Calculated properties

r2SCAN meta-GGA run on Ta4AlC2P (space group P-6m2) finished: cell volume per atom = 13.9 Å³ per atom
r2SCAN meta-GGA run on Sc2CoRh (space group P4/mmm) finished: average interband dielectric loss factor ε″ over the 800–2500 nm band = 33
HSE06 hybrid DFT run on SrCeI4 (space group C2/c) finished: calculated energy gap = 0.87 eV
r2SCAN meta-GGA run on Ga12Al6Sn (space group R-3m) finished: ratio of absorption cross-section to particle volume for a small sphere suspended in water at wavelengths of 400 to 700 nm = 4.6 μm²/μm³, ratio of absorption cross-section to particle volume for a small sphere suspended in water at wavelengths of 700 to 1350 nm = 1.2 μm²/μm³
r2SCAN meta-GGA run on ScVN2 (space group P6_3/mmc) finished: electric field gradient Vzz at Sc = -0.76 ×10²¹ V/m², asymmetry parameter of the electric field gradient at Sc = 0.00, absolute value of the nuclear quadrupole coupling constant of scandium = 4.07 MHz, max. NQR freq. (Sc) = 0.871 MHz, electric field gradient Vzz at V = -1.45 ×10²¹ V/m², asymmetry parameter of the electric field gradient at V = 0.00
r2SCAN meta-GGA run on Zr10Al3Sb3 (space group P-62m) finished: reflectivity at 450 nm = 47 %, reflectivity at 550 nm = 55 %, reflectivity at 633 nm = 53 %, reflectivity at 650 nm = 53 %
r²SCAN+rVV10 run on C15H8F2O (space group Pmn21) finished: C 2p PDOS per atom integrated over occupied states = 2.7, DOS-weighted average of E − E_VBM over occupied C 2p states = -5.10 eV, H 1s PDOS per atom integrated over occupied states = 0.7, DOS-weighted average of E − E_VBM over occupied H 1s states = -6.20 eV, O 2p PDOS per atom integrated over occupied states = 4.7, DOS-weighted average of E − E_VBM over occupied O 2p states = -3.08 eV
r²SCAN with spin–orbit coupling run on AgAuI2Cl2 (space group C2/c) finished: spin splitting ΔEVB = 0.00 meV, valence-band spin-splitting constant = 0.00 eV Å, SOC-induced conduction-band spin splitting = 0.00 meV, spin-splitting coefficient α for conduction electrons = 0.00 eV Å
r2SCAN meta-GGA run on TlAgCd2F8 (space group Pmmm) finished: mean Bader charge on thallium atoms = 1.95 e, mean Bader charge on silver atoms = 0.84 e, mean Bader charge on cadmium atoms = 1.54 e, mean Bader charge on fluorine atoms = -0.73 e
r2SCAN meta-GGA run on Ti3Ru2Sn3 (space group P-62m) finished: Sn 5p PDOS per atom integrated over occupied states = 2.8, tin 5p band centre (filled states only, Fermi level at zero) = -3.69 eV
r²SCAN with spin–orbit coupling run on MnCo4Ge6 (space group I-42m) finished: magnetocrystalline anisotropy constant = 0.22 MJ/m³, magnetocrystalline anisotropy (MCA) = 0.22 meV per magnetic atom, anisotropy field Ba = 1.5 T, magnetic hardness parameter κ = 1.42, theoretical maximum energy product = 27 kJ/m³, net spin magnetization = 0.37 T
r2SCAN meta-GGA run on PdIn2Sn2 (space group I41/amd) finished: Pd 4d PDOS per atom integrated over occupied states = 9.3, palladium 4d band centre (filled states only, Fermi level at zero) = -3.48 eV, In 5s PDOS per atom integrated over occupied states = 1.4, indium 5s band centre (filled states only, Fermi level at zero) = -4.80 eV, In 5p PDOS per atom integrated over occupied states = 1.7, indium 5p band centre (filled states only, Fermi level at zero) = -3.93 eV
r2SCAN meta-GGA run on HoCu4In (space group F-43m) finished: ⟨V_Bader⟩(Ho) = 15.1 Å³, ⟨V_Bader⟩(Cu) = 14.0 Å³, ⟨V_Bader⟩(In) = 20.1 Å³
r2SCAN meta-GGA run on Rb2U3O8(IO3)4 (space group P-1) finished: E_hull = 0.0 meV atom⁻¹, cohesive energy = 4.53 eV/atom, mass per unit volume = 5.67 g/cm^3, formation enthalpy with spin-orbit coupling = -1.786 eV/atom
r2SCAN meta-GGA run on CsIF4 (space group I4/mcm) finished: energy spacing of the two uppermost valence bands = 0.00 eV
r2SCAN meta-GGA run on BaMgIn2Ge (space group Imm2) finished: bulk modulus = 43 GPa